First-principles data

Calculations on the band of the rock of CH3 bonded to N (mixed with the antisymmetric N-C stretch of CH3 bonded to N; the 2nd highest in wavenumber of 3 such; 2 modes per cell) at the reacting site after the step SiMe3(NMe2) → SiMe3* + NMe2* on Ru(0001), with a quarter layer of O in hcp hollows (2×2) (1.0 nm² cell) with rev-vdW-DF2 (remark: such values missed their lab check in r2SCAN+rVV10; the product may have lower forms) yield a harmonic wavenumber (intensity-weighted mean) of 1100 cm-1.
Calculations on the band of the bend of OH bonded to Si (mixed with the motion of the slab's own bonds; the 3rd highest in wavenumber of 3 such; one mode per cell) at the reacting site before the step O-H* + SiMe3(NEt2) → O-SiMe2(NEt2)* + CH4 on a-SiO₂ terminated by OH at an areal density of 4.1 nm⁻² (1.5 nm² cell) with r2SCAN+rVV10 (remark: such values missed their lab check in r2SCAN+rVV10; one small patch, and a learned potential made the glass; less sure, as it couples to atoms that were held) yield a harmonic wavenumber of 832 cm-1.
Calculations on O on F's site next to O on F's site in CaF2 (Fm-3m) (charge +1, D2h symmetry, local vibrational mode: the 2nd highest of 2) with RPBE at r2SCAN's lattice (remark: may lie within the host's longitudinal optical band) yield a harmonic wavenumber of 454 cm-1.
With DFT (PBEsol), we obtain for the band of the bend of OH bonded to two Hf (the higher in wavenumber of 2 such; 3 modes per cell) at the reacting site before the step N-H* + MoO2Cl2 → N-MoO2Cl* + HCl on aminated monoclinic HfO₂(001) with surface densities of 3.8 bridging NH₂/nm² and 3.8 bridging OH/nm² (1.1 nm² cell) (remark: such values missed their lab check in r2SCAN+rVV10) a harmonic wavenumber (intensity-weighted mean) of 1205 cm-1.
Calculations on the band of the umbrella of CH3 bonded to C (mixed with the wag of CH2 bonded to C and N; 2 modes per cell) at the reacting site before the step N-Hf(NH2)(NEtMe)2* + NH3 → N-Hf(NH2)2(NEtMe)* + HNEtMe (earlier: Hf(NEtMe)4 binds at N-H and loses NEtMe as HNEtMe, then NH3 replaces the grafted group's NEtMe with NH2, releasing HNEtMe) on NH₂/NH-terminated β-Si₃N₄(0001) (6.0 NH₂ nm⁻², 6.0 NH nm⁻²) (1.5 nm² cell) with r2SCAN+rVV10 (remark: such values missed their lab check in r2SCAN+rVV10) yield a harmonic wavenumber (intensity-weighted mean) of 1377 cm-1.
Calculations on nitrogen on a lattice site paired with aluminum on a lattice site in alpha-germanium (at the measured lattice, charge 0, C3v symmetry, local vibrational mode: the 4th highest of 4) with DFT (r2SCAN) yield a harmonic wavenumber of 313 cm-1 and a harmonic wavenumber (¹⁵N in place of ¹⁴N at the defect's N) of 312 cm-1.
With rev-vdW-DF2, we obtain for the band of the bend of OH bonded to Ga and In (the 2nd highest in wavenumber of 4 such; one mode per cell) at the reacting site before the step O-H* + O-WF5* → (O)2WF4* + HF (earlier: WF6 binds at O-H and loses F as HF) on amorphous InGaZnO4 with 6.9 OH per nm² (1.2 nm² cell) (remark: such values missed their lab check in r2SCAN+rVV10; one small patch, and a learned potential made the glass) a harmonic wavenumber of 1007 cm-1.
Calculations on nitrogen incorporated on the oxygen sublattice paired with nitrogen incorporated on the oxygen sublattice in α-aluminum(III) oxide (R-3c) (charge +1, C1 symmetry, local vibrational mode: the only one, mainly a stretch of N-N) with DFT (r2SCAN) (remark: its lab check passed, but had no case like this) yield a harmonic wavenumber of 966 cm-1 and a harmonic wavenumber (¹⁵N in place of ¹⁴N at both of the defect's N) of 935 cm-1.